Simulation summary

We ran SCAN0 on tetragonal Li₂BeGeSe₄ (I4̄, no. 82) (lattice parameters set to Li₂BeSiSe₄ values) and found that its computed E_g^dir is 4.176 eV.

When Hf3TaN4 (P-6m2) is calculated with DFT-r2SCAN, the V/N is 11.3 Å³/atom.